Computed values

[DFT (PBEsol)] Nb2VB6 in R-3m: enthalpy of formation = -0.8 eV atom⁻¹
[MVS] L21 MnRh2Al (110) surface, 6.3 Å thin film: total magnetic moment per atom = 1.2 μB/atom
[r2SCAN+D3(BJ)] Rh4Zn3Sb (100) surface in I4/mmm, 8.6 Å thin film: calculated band gap = 0.0 eV
[DFT (PBEsol)] Sc3Cu2Zn in P-3m1, neutral copper vacancy (site 3 of 3), 36 atoms per supercell, pure elements as reference: formation enthalpy = 1.3 eV